Q: What does r2SCAN shifted to the HSE06 gap with spin–orbit coupling give for ScPoBr [Pmmn]?
A: The long-wavelength index of refraction is 2.99, the ion-clamped dielectric constant is 8.96, the n at 589 nm is 3.45, the optical birefringence (λ → ∞) is 0.806, the 589 nm birefringence is 1.376 and the direct-transition absorption onset at α = 1 × 10⁴ cm⁻¹ is 1.03 eV.

Q: What does r2SCAN+U shifted to the HSE06 gap give for K2UI2Br4 [C2/m]?
A: The long-wavelength index of refraction is 1.81, the ion-clamped dielectric constant is 3.27, the n at 589 nm is 1.86, the optical birefringence (λ → ∞) is 0.049, the 589 nm birefringence is 0.064 and the Abbe no. is 18.

Q: What does r2SCAN shifted to the HSE06 gap give for AgCuSc2O4 [P-6m2]?
A: The long-wavelength index of refraction is 2.21, the ion-clamped dielectric constant is 4.89, the n at 589 nm is 2.31, the optical birefringence (λ → ∞) is 0.119, the 589 nm birefringence is 0.151 and the Abbe no. is 15.

Q: What does r2SCAN+rVV10 shifted to the HSE06 gap give for Y4MgSe7 [Cm]?
A: The long-wavelength index of refraction is 2.66, the ion-clamped dielectric constant is 7.05, the n at 589 nm is 2.91, the optical birefringence (λ → ∞) is 0.087, the 589 nm birefringence is 0.166 and the direct-transition absorption onset at α = 1 × 10⁴ cm⁻¹ is 2.36 eV.

Task: estimate the r2SCAN+U shifted to the HSE06 gap result for La2CoSnO6 [C2/m].
Answer: long-wavelength index of refraction 2.07, ion-clamped dielectric constant 4.29, n at 589 nm 2.11, optical birefringence (λ → ∞) 0.061, 589 nm birefringence 0.065 and Abbe no. 35

Q: What does r2SCAN shifted to the HSE06 gap give for KBePO₄ [Pna2₁]?
A: The long-wavelength index of refraction is 1.55, the ion-clamped dielectric constant is 2.40, the n at 589 nm is 1.56, the optical birefringence (λ → ∞) is 0.009, the 589 nm birefringence is 0.010 and the Abbe no. is 91.

Q: What does r2SCAN shifted to the HSE06 gap give for NaAlNb(PO₄)₃ [R3c]?
A: The long-wavelength index of refraction is 1.72, the ion-clamped dielectric constant is 2.95, the n at 589 nm is 1.75, the optical birefringence (λ → ∞) is 0.005, the 589 nm birefringence is 0.003 and the Abbe no. is 29.

Task: estimate the r2SCAN shifted to the HSE06 gap with spin–orbit coupling result for Cs3ICl2 [P-3m1].
Answer: long-wavelength index of refraction 1.64, ion-clamped dielectric constant 2.68, n at 589 nm 1.66, optical birefringence (λ → ∞) 0.008, 589 nm birefringence 0.009 and Abbe no. 34